{"formula": "unsupported (101) nanosheet comprising 8 cationic layers of orthorhombic Pca21-HfO₂", "case": "polar axis: c, biaxial strain: -3%, adsorbates: none, face labels: by as-cut polarization", "xc": "r2SCAN+rVV10", "remark": "not checked against measurements; the film left that phase as it relaxed, and what it became depends on the search", "effective coordination number in cation layer 1 (counted from the polarization's positive face)": 4.6, "effective coordination number in cation layer 2 (counted from the polarization's positive face)": 6.4, "effective coordination number in cation layer 3 (counted from the polarization's positive face)": 6.2, "effective coordination number in cation layer 4 (counted from the polarization's positive face)": 6.4, "effective coordination number in cation layer 5 (counted from the polarization's positive face)": 6.4, "effective coordination number in cation layer 6 (counted from the polarization's positive face)": 6.2}
{"formula": "free-standing ZrO₂ slab (parent phase: tetragonal P42/nmc, orientation: (001), cation layers: 4)", "case": "orientation given for a 3.6 × 3.6 × 5.2 Å bulk cell, top and bottom each with 2 × (O exchanged for 2 F) per 26 Å²", "xc": "r2SCAN+rVV10", "remark": "not checked against measurements; the film left that phase as it relaxed, and what it became depends on the search", "effective coordination number in cation layer 1 (counted from the surface, mean of both faces)": 6.9, "effective coordination number in cation layer 2 (counted from the surface, mean of both faces)": 6.8}
{"formula": "a free-standing (110) film of 8 cation layers cut from monoclinic (P21/c) Hf0.5Zr0.5O2", "case": "Hf and Zr in alternate planes, at -1.5% biaxial strain, bare", "xc": "r2SCAN+rVV10", "remark": "not checked against measurements", "effective coordination number in cation layer 1 (counted from the face with the higher vacuum level)": 5.4, "effective coordination number in cation layer 2 (counted from the face with the higher vacuum level)": 6.6, "effective coordination number in cation layer 3 (counted from the face with the higher vacuum level)": 6.8, "effective coordination number in cation layer 4 (counted from the face with the higher vacuum level)": 6.8, "effective coordination number in cation layer 5 (counted from the face with the higher vacuum level)": 6.8, "effective coordination number in cation layer 6 (counted from the face with the higher vacuum level)": 6.8}